DFT results

When the first intermediate in the aqueous cleavage of the Si-N bond of Si(CH3)2(NH2)-NHSiH3 (a cluster model of SiCN) by HF with H3O⁺ (3 further explicit waters, etchant at 1 mol/L, its parts already together, associative path; at this point: adduct) is calculated with ωB97M-V/SMD//B3LYP-D4, the Wiberg index of the scissile Si–N bond to the leaving group is 0.71, the intrinsic atomic orbital (IAO) charge on the Si center is 1.61 e, the partial charge on the leaving nitrogen from intrinsic atomic orbital analysis is -1.12 e and the WBI of the newly formed Si–F bond is 0.42.

We ran ωB97X-D3(BJ) on the transition state of the gas-phase silylation Rh(CH2CHCH2)3 + SiH4 → Rh(CH2CHCH2)2(SiH3) + CH3CHCH2 (singlet path) and found that its imag. freq. (abs. value) is 736 cm⁻¹, its Rh–H distance for the extra bond between the two reactants is 1.58 Å, its Rh–H Mayer BO (additional inter-reactant bond) is 0.53 and its sum of Hirshfeld charges on the atoms of the first reactant is 0.11 e.

When the reaction [C5H7O2]* + Ti(NMe2)4 → NMe2* + [C5H7O2]Ti(NMe2)3 (Ti(NMe2)4 = tetrakis(dimethylamido)titanium) at a full inhibitor layer of acetylacetone (enol) (bound by Hacac + NH2* → C5H7O2* + NH3; 3.4 per nm²), less one molecule per cell, on a-Si₃N₄ with 4.3 NH₂/nm² and 4.3 NH/nm² (A = 1.16 nm² per cell) is calculated with r2SCAN+rVV10 (remark: not checked against measurements; from a constrained structure, not a true saddle; its edge-sharing tetrahedra may be unusually reactive; one patch of a glass that a learned potential made; the slab has a lower form), the TS energy relative to separated reactants is 3.21 eV and the activation energy from the adsorbed state is 3.87 eV.

When a Ge atom occupying an As lattice site in zinc-blende InAs in F4̄3m, no. 216 ([defect] = 1×10²⁰ cm⁻³, q = -1, ignoring scattering from mobile carriers) is calculated with r2SCAN + T-matrix and Boltzmann transport (remark: this method missed its lab check on dopants that give free carriers; the defect's scattering is probably a little low; the change in the bonds probably reaches beyond the atoms calculated; the host's gap nearly or wholly closes in this functional), the lattice thermal conductivity reduction at 300 K is 11 % and the defect contribution to the thermal resistivity at 300 K is 5.0 m K/kW.

We ran rev-vdW-DF2 on NiCl₂ on the Ni/Si-terminated (111) surface of NiSi (remark: this method missed its lab check) and found that its adsorption energy ΔE_ads (exothermic negative) is -4.15 eV and its formation energy with Ni(s), HCl(g) and H₂(g) as reference states is -2.72 eV.

When substitutional Cl in C in Fd3̄m, no. 227 (charge +1, spin 1, about C2v symmetry, nucleus: Cl with 4 C at 1.69 to 2.03 Å, part of the defect, 2.03 Å from the atom with the most spin) is calculated with DD-PBE0 on HSE06 geometries, the spin density integrated over the atom's Voronoi cell is 0.290 electrons.

We ran r2SCAN on an O atom (bonded to 2 In and 1 Ga; 3.81 Å from the defect) at interstitial H (charge -1; as H on metal; nearest metals In at 1.7 Å, Ga at 2.8 Å, Ga at 3.5 Å and Zn at 3.7 Å) in low-density amorphous InGaZnO₄ (4.75 g/cm³) (remark: such values missed their lab check; a learned potential made the glass; usually not the lowest form at this charge) and found that its ¹⁷O C_Q is 5.87 MHz and its EFG asymmetry parameter η is 0.40.

We ran r2SCAN on a C vacancy in 4H-SiC in P6₃mc, no. 186 (polytype 4H, defect charge +2, C position with 4-fold Si coordination at 1.89 Å) (remark: such values missed their lab check) and found that its initial-state C 1s BE shift vs. the perfect crystal (avg. of 12 atoms, 3.1 Å from defect center) is 1.03 eV.

We ran PBEsol on HSE06 geometries on the model's 6 Al atoms bonded to six O in the amorphous Al2O3 in a stack of orthorhombic Hf0.5Zr0.5O2(100) on amorphous Al2O3 (remark: atoms' shifts narrowly missed their lab check; one small model of the interface; the alloy is an ordered stand-in; the frozen core made Al's shifts 12% off in test molecules) and found that its average initial-state aluminum 2p core-level binding energy shift with respect to the mean line position within the amorphous Al₂O₃ is 0.24 eV, its lower end of the range of initial-state Al 2p binding energy shifts from the average line inside the amorphous Al₂O₃ is -0.34 eV and its maximum initial-state Al 2p XPS chemical shift, measured from the mean peak position inside the amorphous Al₂O₃ is 0.65 eV.

When substitutional In in diamond cubic Si (charge 0, spin 1/2, about Cs symmetry, nucleus: Si with 3 Si at 2.33 to 2.35 Å and 1 In at 2.53 Å, 4.13 Å from the atom with the most spin, mean of 2 alike) is calculated with PBEsol on HSE06 geometries (remark: the cell is far too small for this state; the isotropic part lacks core polarization), the ²⁹Si a_iso is -0.91 MHz and the axial component b of the ²⁹Si hyperfine tensor (A∥ = a + 2b) is -2.67 MHz.

When a regular O atom near the interface of amorphous Al2O3 on ZnO(11-20) (3.5 Å into the amorphous Al2O3 from interface 2, total charge +1, reaction: O-H → H on another O, sought towards the channel's middle) is calculated with r2SCAN + harmonic transition-state theory (remark: one path at one site in one model; the bonds that change differ from those named; only H's modes are counted; no tunnelling; not checked against measurements), the hydrogen-to-deuterium isotope effect on the forward reaction rate at 125 °C is 3.7, the hydrogen-to-deuterium isotope effect on the forward reaction rate at 400 °C is 2.3, the H/D KIE for the reverse step at 125 °C is 2.3 and the H/D KIE for the reverse step at 400 °C is 1.8.

When the gas-phase ion-pair formation e⁻ + Ta(O)Me2 → TaMe2⁺ + O⁻ + e⁻ is calculated with ωB97M-V//ωB97X-D3(BJ) (remark: not checked against measurements), the thermochemical threshold at 0 K is 13.31 eV.